Computed values

Q: What does harmonic transition-state theory on rev-vdW-DF2 give for the splitting of surface-bound Ta(CH3)3(NH)Cl2 into surface-bound Ta(CH3)3Cl2 and NH on the nitrogen-terminated (10-11) face of the epsilon phase of TaN (remark: this method missed its lab check on barriers; no saddle, and the path may rise further)?
A: The log10 of the forward rate constant in s⁻¹ at 200 °C is -7.0, the log10 of the forward rate constant in s⁻¹ at 300 °C is -3.5, the log10 of the forward rate constant in s⁻¹ at 400 °C is -1.0 and the log10(k_rev/s⁻¹) at 300 °C, per site at unit coverages is -14.2.

Q: What does rev-vdW-DF2 give for Si2H6* → SiH3SiH2* + H* on the Si-terminated NiSi2(111) surface with 1.7 PF3/nm² preadsorbed (1.15 nm² cell) (remark: this method missed its lab check on clean surfaces' barriers)?
A: The barrier height from the adsorbed reactant to the transition state is 0.54 eV, the TS energy vs. gas-phase reactant is 0.12 eV and the ΔΔE_TS (covered − clean, each vs. gas phase) is -0.07 eV.

Q: What does HSE give for O interstitial near the m-HfO2(001)/a-SiO2 interface (2.1 Å into the monoclinic HfO2 from interface 1, bonded to 1 O at charge +2, bonded to 1 Hf + 2 Si at charge -2) (remark: one site in one model; includes a wider rearrangement of the stack; the defect moves or rebonds away from this site; not converged with the cell's size; this method missed its lab check)?
A: The CTL (0/-2) relative to the m-HfO2 VBM is 2.35 eV, the (0/-2) defect level below E_C of monoclinic HfO2 is 3.33 eV, the thermodynamic charge-state transition energy (0/-2) measured from the valence band top of amorphous SiO2 is 2.89 eV and the depth of the (0/-2) defect level below the conduction band edge of amorphous SiO2 is 4.58 eV.

Q: What does r²SCAN+rVV10 give for one H2 molecule in GeO2 glass (at one cell's lowest site, centred 3.01 Å from the nearest atom of the undisturbed glass, closest contact H to O 2.75 Å, at rest) (remark: a learned potential made the glass)?
A: The highest harmonic eigenfrequency of the guest with the glass immobilised is 4330 1/cm, the 2nd highest harmonic frequency from the guest-only partial Hessian is 320 1/cm, the rigid-host harmonic frequency ω of guest mode 3 (in descending order of frequency) is 260 1/cm, the 4th highest harmonic eigenfrequency of the guest with the glass immobilised is 210 1/cm and the 5th highest harmonic eigenfrequency of the guest with the glass immobilised is 130 1/cm.

Q: What does r²SCAN+rVV10//rev-vdW-DF2 give for Sc(Me-amd)Cp2 adsorbed on Al/Sc-terminated Al3Sc(111) precovered with 2.0 Me-amd per nm² (2.03 nm² cell, Me-amd: N,N'-dimethylacetamidinate) (remark: the same calculation in rev-vdW-DF2 missed its lab check on clean surfaces; it binds differently on the clean surface)?
A: The ΔE_ads relative to the clean surface (positive = weaker adsorption) is 0.39 eV.

Q: What does r²SCAN+rVV10//rev-vdW-DF2 give for the fragmentation of adsorbed Ti(CH3)Cl3 into adsorbed Ti(CH3)Cl2 and one chlorine adatom on the Si-terminated (111) face of C54 TiSi2 precovered with iodine at an areal density of 5.9 atoms/nm² (1.36 nm² cell) (remark: the same calculation in rev-vdW-DF2 missed its lab check on clean surfaces' barriers; the layer has a lower arrangement that the search missed; any barrier to entering the layer is left out)?
A: The TS energy vs. gas-phase reactant is -0.10 eV.

Task: estimate the r²SCAN+rVV10 result for the band of the torsion of OH bonded to Si (mixed with the motion of the slab's own bonds; the highest in wavenumber of 3 such; one mode per cell) at the reacting site after the step Si-O-H* + HfCl4 → Si-O-HfCl3* + HCl (earlier: SiCl4 binds at O-H and loses Cl as HCl, then H2O replaces the grafted group's Cl with OH, releasing HCl (three times)) on α-cristobalite SiO2(101) slab bearing 4.9 single silanols (≡Si-OH) per square nanometer of surface (1.6 nm² cell) (remark: the product may have lower forms; less sure, as it couples to atoms that were held).
Answer: contribution of the assigned motion to the band 64 %

Q: What does r²SCAN give for a vacancy–Mg defect pair (VGa–MgGa) in wurtzite GaN (space group #186) (net spin 2 μB at charge 0 and 3 μB at charge -1, in a metastable form at charge 0) (remark: may be a broken-symmetry spin state; the spin is unsure; this method missed its lab check)?
A: The (0/−) defect level above the top of the valence band is 0.42 eV and the (0/−) defect level below the bottom of the conduction band is 1.94 eV.

Task: estimate the HSE result for a germanium vacancy close to the interface between SiO2 and Si0.5Ge0.5(001) strained to the Si lattice constant (4.9 Å into the Si0.5Ge0.5 from interface 2, at a site bonded to 2 Ge + 2 Si) (remark: one site in one model).
Answer: total spin magnetic moment (q = -3) 1 Bohr magnetons, shortest Si-Ge distance across the vacancy in charge state -3 3.01 angstrom and Hirshfeld spin population of the most spin-polarized atom, Si, charge state -3 0.20 Bohr magnetons

Task: estimate the harmonic transition-state theory on optB88-vdW//rev-vdW-DF2 result for the reaction MoBr4* + H* → MoBr3* + HBr* on Si-terminated hexagonal MoSi2(10-11) (remark: the same calculation in rev-vdW-DF2 missed its lab check on barriers; the surface itself rearranges; only an estimate, as no saddle converged; further bonds break past the saddle).
Answer: log10 of the forward rate constant in s⁻¹ at 200 °C, per site at unit coverages -2.8, log10 of the forward rate constant in s⁻¹ at 300 °C, per site at unit coverages 0.2, log10 of the forward rate constant in s⁻¹ at 400 °C, per site at unit coverages 2.4 and log10(k_rev/s⁻¹) at 300 °C, per site at unit coverages 7.2

Q: What does GGA-PBEsol give for a (110) superlattice of perovskite BaTiO3 and BaZrO3 (1 and 1 cation planes in turn, stress-free, space group P4mm, pseudocubic axes a ≤ b, single domain at 0 K and fixed strain) (remark: the same calculation in r2SCAN+rVV10 missed its lab check; the cell is polar, so this may be a frozen ferroelectric's response)?
A: The out-of-plane ε_r between E = ±1 MV/cm is 68.5, the dielectric polarisation induced along the layer normal by a 1 MV cm⁻¹ field is 5.98 μC/cm² and the energy-storage density W at E = 1 MV/cm (E ⊥ layers) is 2.97 J/cm³.

Task: estimate the PBEsol on r²SCAN geometries result for Zn diffusing by the vacancy mechanism in zirconium silicide (ZrSi2) (space group #63) (on Si's site, paired with a vacancy of Si, axes c < a < b, rich limits set by the pure elements or spontaneous vacancies, ignoring other compounds) (remark: the same calculation in r2SCAN missed its lab check; diffusion in real samples may be far faster).
Answer: diffusion activation energy at the equilibrium vacancy concentration under Zr-rich conditions 1.48 eV and diffusion activation energy at the equilibrium vacancy concentration under Si-rich conditions 2.62 eV